amorphous gallium-zinc oxide (5:1 Ga:Zn), O atom (neighbours Ga at 1.83 Å (which has 4 O), Ga at 1.97 Å (4 O), Zn at 2.01 Å (4 O); H at 2.08 Å; 2.08 Å from the defect) at interstitial H (charge 0; as unbonded H; nearest metals Zn at 2.4 Å, Ga at 2.6 Å, Ga at 2.7 Å, Ga at 2.7 Å and Ga at 2.8 Å) by r²SCAN (remark: a learned potential made the glass; this form is never the stable one in HSE06) -> ¹⁷O isotropic hyperfine coupling constant -69.0 MHz, ¹⁷O HFC tensor principal value of least magnitude -48.0 MHz, intermediate-magnitude principal value of the ¹⁷O hyperfine tensor -49.0 MHz, ¹⁷O hyperfine coupling A_zz (largest-magnitude principal value) -111 MHz
gaseous RuO4, name: ruthenium tetroxide by binary-encounter-Bethe (BEB) theory on G0W0 levels//ωB97X-D3(BJ) (remark: not checked against measurements) -> total electron ionization (EI) cross-section maximum 10.0 Å², peak position of the electron-impact ionization cross section 100 eV